Simulation summary

When a free-standing (011) film of 7 cation layers cut from monoclinic (P21/c) HfO2 (bare) is calculated with PBEsol on r2SCAN+rVV10 geometries (remark: not checked against measurements), the surface energy per unit area (mean of both faces) is 1.79 J m-2, the ΔE vs. bulk monoclinic (P21/c) is 595.3 meV per cation and the magnitude of the vacuum-level step across the film is 0.47 eV.
When a free-standing (010) film of 2 cation layers cut from non-polar orthorhombic (Pbcn) Hf0.5Zr0.5O2 (indexed on a 4.9 × 5.7 × 5.2 Å cell, Hf and Zr in alternate planes, bare) is calculated with one-shot HSE06 on r2SCAN+rVV10 orbitals and geometries (remark: not checked against measurements; it may have no barrier to the lower form; only metastable), the surface energy per unit area (mean of both faces) is 2.37 J m-2 and the ΔE vs. bulk monoclinic (P21/c) is 1987.5 meV per cation.
When an m-ZrO2 (110) slab in vacuum (P21/c, 8 cation layers) (HF coverage of 3 per 39 Å² on each side) is calculated with one-shot HSE06 on r2SCAN+rVV10 orbitals and geometries (remark: not checked against measurements), the surface energy per unit area (mean of both faces, relative to the crystal and free HF at 0 K) is -0.86 J m-2, the E_form from bulk monoclinic P21/c and free molecular HF at 0 K is -259.5 meV per cation and the total-energy change on adsorption per HF added to the pristine slab (negative if stabilizing) is -1.793 eV.